DFT results

| formula | symmetry | case | method | remark | result | expt. |
|---|---|---|---|---|---|---|
| TaMoAsP | Imm2 | - | GGA-PBEsol | - | Hill-averaged Poisson ratio 0.269; longitudinal wave velocity of the polycrystalline aggregate 5.991 km s⁻¹; S-wave velocity of the polycrystalline material 3.367 km s⁻¹; ΘD (elastic) 446.6 K | - |
| rutile O2Ti | - | applied [110]–[001] shear of +1.8% | GGA-PBEsol | - | ΔE vs. the undeformed cell 1.259 meV/atom; τ 2.161 GPa | - |
| RbSe2Ta | P-6m2 | - | r²SCAN | - | computed smallest valence-to-conduction band gap at the same k-point 1.071 eV | - |
| GeO4Sr2 | I4/mmm | - | GGA-PBEsol | - | volume 12.9 A^3/atom | - |
| AsGa2In2P2Sb | P2 | - | MACE-MPA-0 (machine-learned potential) | - | volume 26.6 A^3/atom | - |
| S2Se2TeZr | P-1 | - | PET-MAD-S 1.6+D3(BJ) (machine-learned potential) | - | lowest ω_opt(Γ) (< 0 if imaginary) 29.42 cm^-1 | - |
| wurtzite GaN | - | - | DD-r2SCANH | - | computed smallest valence-to-conduction band gap at the same k-point 3.540 eV | band gap 3.39 eV (300 K) |
| InSbSn | F-43m | - | LDA | doubtful | mean density of states in a window of roughly ±0.4 eV centred on EF 0.500 states/eV per atom | - |
| BeCu2SiTe4 | I-42m | - | r2SCAN+rVV10 | - | average electron effective mass 0.25 m_e | - |
| BeZnSn2As4 | I-4 | - | r²SCAN | - | lowest ω_opt(Γ) (< 0 if imaginary) 75.27 cm^-1 | - |
| Al3CuLa | Fmm2 | - | r²SCAN | - | mean density of states in a window of roughly ±0.4 eV centred on EF 0.286 states/eV per atom; highest zone-center phonon frequency of the computed cell 331.6 cm^-1 | - |
| CaCuGe2Zn | I-4m2 | - | SevenNet-0 (machine-learned potential) | without LO-TO splitting | highest optical phonon frequency at Γ 183 cm^-1 | - |